Simulation summary

amorphous TiO2 carrying chemisorbed O-Ru(C6H6)(chd·H)* (from Ru(C6H6)(chd) + O-H*, H added to chd), 4.1 OH per nm², reaction Ru(C6H6)(chd·H)* + H2 → RuH(C6H6)(chd·H)* + H* (with that H on an atom that held the fragment), cell footprint 1.46 nm²; HSE06-D3(BJ)//r²SCAN+rVV10 (remark: not checked against measurements; a product has no bond to the surface, and might desorb; one patch of a glass that a learned potential made; other bonds change too); ΔE, separated reactants → adsorbed products -0.13 eV
a-HfO2 with a surface OH coverage of 6.7 per nm², reaction Hf(NMe2)4 → HfC8H24N4(H)* (in which the surface's O-H bond parts, with what it took from the surface in brackets; Hf(NMe2)4 = tetrakis(dimethylamido)hafnium) at a full inhibitor layer of imidazole (bound by imidazole + OH* → C3H3N2* + H2O; 3.3 per nm²), 1.19 nm² slab cell, gas phase at 10 Pa; transition-state theory on optB88-vdW//r²SCAN+rVV10 (remark: not checked against measurements; from a constrained structure, not a true saddle; one patch of a glass that a learned potential made; the product can fall back, so it assumes a further step that takes 1 s; the true top may be higher; with estimated vibrations); log10 of the site-normalised net rate (s⁻¹) at 150 °C, parallel reactions not considered 2.2; log10 of the site-normalised net rate (s⁻¹) at 250 °C, parallel reactions not considered -1.1; log10 of the site-normalised net rate (s⁻¹) at 350 °C, parallel reactions not considered -4.3
a-Al2O3 with a surface OH coverage of 7.2 per nm², reaction SiPh(OMe)3 → SiPh(OMe)2* + OMe* (with one of the surface's OH pulled off it and onto the Si, so that the unit has no bond to the surface; SiPh(OMe)3 = trimethoxy(phenyl)silane), cell footprint 2.22 nm²; optB88-vdW//r²SCAN+rVV10 (remark: not checked against measurements; a product has no bond to the surface, and might desorb; one patch of a glass that a learned potential made; the slab has a lower form); ΔE, separated reactants → adsorbed products -1.36 eV
clean Ru(0001) surface, tetrakis(dimethylamido)hafnium adsorbed on a full inhibitor layer of 1,3-diisopropylimidazol-2-ylidene (bound by IiPr → C9H15N2* + ½ H2; 1.9 per nm²), 1.57 nm² slab cell, gas phase at 10 Pa; transition-state theory on r²SCAN+rVV10 (remark: not checked against measurements; with estimated vibrations); log10(θ) at adsorption-desorption equilibrium for the intact molecule, 250 °C, reactions ignored -8.7
clean W(110) surface, reaction [C4H9S]* + MoF6 → F* + [C4H9S]MoF5* at a full inhibitor layer of butanethiol (bound by BuSH → C4H9S* + ½ H2; 6.1 per nm²), cell footprint 1.48 nm²; r²SCAN+rVV10 (remark: not checked against measurements; the top may be a constrained point on the way into the layer); ΔE‡ relative to the separated reactants 0.37 eV
Ge(100)-(2×1), with one H on each dimer atom, reaction aniline → NHPh* + H* (by N-H scission), 1.28 nm² cell; rev-vdW-DF2//r²SCAN+rVV10 (remark: r2SCAN+rVV10 missed its lab check on barriers); activation barrier from the adsorbed state 0.97 eV; ΔE‡ relative to the separated reactants 0.61 eV
bare Cu(100), reaction Hf(NMe2)4 → C8H23HfN4* + H* (by C-H scission; Hf(NMe2)4 = tetrakis(dimethylamido)hafnium) at a full inhibitor layer of butanethiol (bound by BuSH → C4H9S* + ½ H2; 5.9 per nm²), less one molecule per cell,, 1.01 nm² cell; r²SCAN+rVV10 (remark: not checked against measurements; a product has no bond to the surface, and might desorb; the reference layer relaxed to a lower form); ΔE, separated reactants → adsorbed products 0.65 eV
a-Si3N4 slab terminated by NH2 (4.3 nm⁻²) and NH (4.3 nm⁻²), reaction N-[C6H12BO2]* + Hf(NMe2)4 → N-Hf(NMe2)3* + [C6H12BO2]NMe2 (Hf(NMe2)4 = tetrakis(dimethylamido)hafnium) at a full inhibitor layer of pinacolborane (bound by HBpin + H* → BC6H12O2* + H2; 1.7 per nm²), less one molecule per cell,, cell footprint 1.16 nm²; rev-vdW-DF2//r²SCAN+rVV10 (remark: not checked against measurements; its edge-sharing tetrahedra may be unusually reactive; one patch of a glass that a learned potential made; the slab has a lower form); ΔE‡ relative to the separated reactants 1.36 eV; ΔE, separated reactants → adsorbed products 0.60 eV; reaction energy including product desorption, relative to the separated reactants -0.49 eV
bare Mo(110), reaction Al(iBu)3 → C12H26Al* + H* (by C-H scission; Al(iBu)3 = triisobutylaluminium) at a full inhibitor layer of butanethiol (bound by BuSH → C4H9S* + ½ H2; 5.9 per nm²), less one molecule per cell,, 1.54 nm² cell, gas at 10 Pa; transition-state theory on optB88-vdW//r²SCAN+rVV10 (remark: not checked against measurements; an unconfirmed saddle; with estimated vibrations); Arrhenius E_a of the reaction from the adsorbed state at 250 °C 1.39 eV; common logarithm of the forward reaction rate coefficient (per second, from the adsorbed state) at 250 °C -1.5; common logarithm of the rate coefficient for the reverse process (per second) at 250 °C 6.5; log10 of the reactive sticking probability at 250 °C -12.5
disordered RuO2 layer on Ru(0001), with 3.8 OH per nm² (a model of ruthenium's native oxide), reaction C4H9S* + H2 → BuSH + H* at a full inhibitor layer of butanethiol (bound by BuSH + OH* → C4H9S* + H2O; 3.8 per nm²), cell footprint 1.57 nm²; RPBE//r²SCAN+rVV10 (remark: r2SCAN+rVV10 missed its lab check on layers' densities and losses; its electronic state is in doubt; one patch of a glass that a learned potential made); ΔE, separated reactants → separated products, annealed surface -0.32 eV
bare cubic TaN(100), distorted, reaction Ru(EtCp)(NC4H4) → Ru(NC4H4)* + EtCp* (Ru(EtCp)(NC4H4) = (ethylcyclopentadienyl)(pyrrolyl)ruthenium), 1.54 nm² cell; rev-vdW-DF2//r²SCAN+rVV10 (remark: r2SCAN+rVV10 missed its lab check on barriers; a higher saddle may lie on the way; a structure isn't fully relaxed; crowded by its periodic images; its electronic state is in doubt; the ideal slab's distortion is peculiar to this cell); ΔE‡ relative to the separated reactants -1.49 eV
Si(100)-(2×1) surface with one NH2 and one H per dimer and all NH2 groups aligned on one side of the row, reaction N-H* + Hf(MeCp)2Me(OMe) → N-Hf(MeCp)2(OMe)* + CH4 (Hf(MeCp)2Me(OMe) = methoxo(methyl)bis(methylcyclopentadienyl)hafnium), cell footprint 1.18 nm²; HSE06-D3(BJ)//r²SCAN+rVV10 (remark: r2SCAN+rVV10 missed its lab check on barriers); ΔE‡ relative to the separated reactants 0.21 eV
bare TiN(100) slab, Mo(CO)6 adsorbed on a full inhibitor layer of thiophene (bound by thiophene → C4H3S* + ½ H2; 3.9 per nm²), less one molecule per cell,, cell footprint 1.78 nm²; r²SCAN+rVV10 (remark: not checked against measurements); ΔE_ads for the molecularly adsorbed state (negative = stable) -1.11 eV
hydroxylated monoclinic ZrO2(-111), with 4.5 bridging OH per nm², carrying the product of O-H* + MoO2(acac)2 → O-MoO2(acac)* + Hacac, reaction MoO2(acac)* + H2 → MoHO(OH)(acac)*, cell footprint 1.33 nm²; r²SCAN+rVV10; newly formed H-O bond length in the product 0.96 angstrom; newly formed Mo-H bond length in the product 1.71 angstrom
OH-terminated wz-CoO(0001), 5.7 bridge-bonded OH per nm², a model for cobalt's native oxide, reaction Ru(tmm)(CO)3 → Ru(tmm)(CO)2* + CO (Ru(tmm)(CO)3 = tricarbonyl(trimethylenemethane)ruthenium) at a full inhibitor layer of butylphosphonic acid (bound by BuPO3H2 → PC4H10O3* + H*; 2.8 per nm²), 1.40 nm² slab cell, gas phase at 10 Pa; transition-state theory on HSE06-D3(BJ)//r²SCAN+rVV10 (remark: not checked against measurements; a product has no bond to the surface, and might desorb; with estimated vibrations); log10 of the site-normalised net rate (s⁻¹) at 150 °C, parallel reactions not considered -22.6; log10 of the site-normalised net rate (s⁻¹) at 250 °C, parallel reactions not considered -18.4; log10 of the site-normalised net rate (s⁻¹) at 350 °C, parallel reactions not considered -15.5
bare Cu(111) versus GaN(0001), with OH on three in four of the top Ga atoms and H2O on the rest, initial uptake of HfCl4 with no inhibitor, precursor partial pressure 10 Pa; transition-state theory on optB88-vdW//r²SCAN+rVV10 (no better than guessing on published processes) (remark: r2SCAN+rVV10 missed its lab check on sticking probabilities; first steps on ideal surfaces, not a film's selectivity; the limits are for a further step that takes 1 s or no time; the slab has a lower form; this approach missed its lab check on selectivity; uptake on GaN may be too high); lower bound on the uptake rate on Cu(111) relative to that on GaN at 150 °C, as log10 -8.1; lower bound on the uptake rate on Cu(111) relative to that on GaN at 250 °C, as log10 -9.6; lower bound on the uptake rate on Cu(111) relative to that on GaN at 350 °C, as log10 -10.6; upper limit of log10 of the uptake rate on Cu(111) over that on GaN at 150 °C 0.0; upper limit of log10 of the uptake rate on Cu(111) over that on GaN at 250 °C 0.0; upper limit of log10 of the uptake rate on Cu(111) over that on GaN at 350 °C 0.0
low-cristobalite SiO2(101) carrying 4.9 Si-H moieties per nm², reaction HfCp(NMe2)3 → Hf(C5H5)(NMe2)2* + NMe2* (opening one of the surface's Si-O bonds; HfCp(NMe2)3 = (cyclopentadienyl)tris(dimethylamido)hafnium), 1.63 nm² slab cell, gas phase at 10 Pa; transition-state theory on optB88-vdW//r²SCAN+rVV10 (remark: r2SCAN+rVV10 missed its lab check on sticking probabilities; a lower path may exist; with estimated vibrations); log10 of the site-normalised net rate (s⁻¹) at 150 °C, parallel reactions not considered -29.1; log10 of the site-normalised net rate (s⁻¹) at 250 °C, parallel reactions not considered -24.4; log10 of the site-normalised net rate (s⁻¹) at 350 °C, parallel reactions not considered -21.2; log10 of the site-normalised net rate (s⁻¹) at 450 °C, parallel reactions not considered -18.8
clean Co(0001) surface, H2O adsorbed on a full inhibitor layer of butylphosphonic acid (bound by BuPO3H2 → PC4H10O3* + ½ H2; 5.4 per nm²), cell footprint 1.47 nm²; RPBE//r²SCAN+rVV10 (remark: r2SCAN+rVV10 missed its lab check on layers' densities and losses); ΔE_ads for the molecularly adsorbed state (negative = stable) 1.09 eV
clean Pt(111) surface, reaction [C4H7O]* + Hf(NMe2)4 → NMe2* + [C4H7O]Hf(NMe2)3* (Hf(NMe2)4 = tetrakis(dimethylamido)hafnium) at a full inhibitor layer of butanal (bound by butanal → C4H7O* + ½ H2; 5.4 per nm²), less one molecule per cell,, cell footprint 1.67 nm²; optB88-vdW//r²SCAN+rVV10 (remark: not checked against measurements; the reference layer relaxed to a lower form); ΔE, separated reactants → adsorbed products 0.48 eV
hydroxylated wurtzite ZnO(0001), with 5.6 bridging OH per nm², MoO2Cl2 adsorbed on a full inhibitor layer of butanethiol (bound by BuSH + OH* → C4H9S* + H2O; 5.5 per nm²), less one molecule per cell,, 1.44 nm² cell; rev-vdW-DF2//r²SCAN+rVV10 (remark: not checked against measurements; it binds more strongly between the inhibitors; the polar slab has an unscreened field); ΔE_ads for the molecularly adsorbed state (negative = stable) -0.31 eV
NH2/OH/NH-terminated amorphous Si2N2O (1.7, 3.4 and 3.4 groups/nm², respectively), reaction N-H* + Mo(PhEt)2 → N-Mo(PhEt)(PhEt·H)* (Mo(PhEt)2 = bis(ethylbenzene)molybdenum), cell footprint 1.18 nm²; ωB97M-V//r²SCAN+rVV10 (remark: r2SCAN+rVV10 missed its lab check on barriers; a lower path may exist; crowded by its periodic images; its edge-sharing tetrahedra may be unusually reactive; one patch of a glass that a learned potential made; the slab has a lower form); activation barrier from the adsorbed state 2.73 eV; ΔE‡ relative to the separated reactants 1.63 eV